DFT results

vitreous LaAlO3, reaction Al-O + HCl → Al-Cl + H-O of one molecule with one Al-O bond, at one 1.73 Å bond picked as typical, with the attacked Al bonded to 4 O, and the leaving O to 2 Al and 2 La at angles of 84°, 118° and 131° to the bond, in the product / r2SCAN+rVV10 (remark: a learned potential made the glass; other bonds change too; the molecule falls apart with no barrier; the attacked bond doesn't fully break) / separation between the Al under attack and the departing O: 1.85 angstrom / distance between the attacked Al and the Cl of the molecule: 2.44 angstrom / separation of the migrating hydrogen from the molecule-derived chlorine: 3.75 angstrom / O(leaving)–H(transferred) distance: 1.01 angstrom